| crystal | symmetry | case | functional | remark | average DOS within approximately ±0.2 eV of the Fermi level [states/eV per atom] |
|---|---|---|---|---|---|
| Bi2SbGaTe6 | Cm | +0.75% biaxial strain in the (100) plane | rev-vdW-DF2 | doubtful | 0.149 |